formula & case & method & remark & solute binding energy relative to a substitutional site in bulk Cu, negative if bound [eV] \\
\hline
sigma-5 (310)[001] symmetric tilt grain boundary in fcc Cu with Hf impurity & substitutional at a Cu site 2.1 Å from the GB plane, one solute per 0.81 nm² & r2SCAN & this method missed its lab check & -0.37 \\